PBE run on MoCu (P4/nmm) finished: formation enthalpy = 0.23 eV atom⁻¹
PBE run on WAlN2 (P3m1) (remark: doubtful: it includes the strain energy of another functional's geometry) finished: formation enthalpy = -0.75 eV atom⁻¹
r²SCAN run on ZrTe (P-6m2) (remark: doubtful: it includes the strain energy of another functional's geometry) finished: formation enthalpy = -1.05 eV atom⁻¹
PBEsol run on C15 CaPt2 (Fd-3m) finished: formation enthalpy = -0.92 eV atom⁻¹
PBEsol run on MgHgSe2 (P3m1) finished: formation enthalpy = -0.69 eV atom⁻¹
PET-OMAD-S (machine-learned potential) run on Heusler NbRu2Al finished: formation enthalpy = -0.64 eV atom⁻¹
PET-OMat-S (machine-learned potential) run on Y2InN3 (P-3m1) finished: formation enthalpy = -1.12 eV atom⁻¹
PET-OMat-S (machine-learned potential) run on TiMoC (P3m1) finished: formation enthalpy = -0.52 eV atom⁻¹
LDA run on defect chalcopyrite CdIn2Te4 (I-4) finished: formation enthalpy = -0.31 eV atom⁻¹
PBEsol run on TiVSi2 (P4/mmm) finished: formation enthalpy = -0.24 eV atom⁻¹
LDA run on Sr3Ga3Si2GeH3 (R3) finished: formation enthalpy = -0.56 eV atom⁻¹
r²SCAN run on TiAlN2 (P4/nmm) finished: formation enthalpy = -1.69 eV atom⁻¹
PBEsol run on GaBSb2 (P-4m2) finished: formation enthalpy = 0.27 eV atom⁻¹
PET-OMat-S (machine-learned potential) run on TiNbCN (R3m) finished: formation enthalpy = -1.07 eV atom⁻¹
PET-OMAD-S (machine-learned potential) run on Ti3InN4 (Pm-3m) finished: formation enthalpy = -1.20 eV atom⁻¹
rVV10 run on Pt2Cu (P-3m1) finished: formation enthalpy = -0.09 eV atom⁻¹
AM05 run on IrAgCu2 (I-4m2) (remark: doubtful: it includes the strain energy of another functional's geometry) finished: formation enthalpy = 0.33 eV atom⁻¹
rSCAN run on thiogallate-type CdAl2Se4 (remark: doubtful: it includes the strain energy of another functional's geometry) finished: formation enthalpy = -0.97 eV atom⁻¹
PBEsol run on AuAg2Pd (P-6m2) finished: formation enthalpy = -0.04 eV atom⁻¹
SCAN run on OsSe2 (Pnnm) finished: formation enthalpy = -0.21 eV atom⁻¹; vs observed: OsSe2 (Pa-3): formation enthalpy -0.4149 eV/atom (298.15 K)
PBEsol run on Ta2WN3 (P-62m) finished: formation enthalpy = -1.02 eV atom⁻¹
PBE run on TiWMoAl5 (P4/mmm) (remark: doubtful: it includes the strain energy of another functional's geometry) finished: formation enthalpy = -0.17 eV atom⁻¹
RPBE run on Nb2Zr2CN (P4mm) finished: formation enthalpy = -0.60 eV atom⁻¹
PET-MAD-S 1.6 (machine-learned potential) run on ZrNb2C3 (P-3m1) finished: formation enthalpy = -0.83 eV atom⁻¹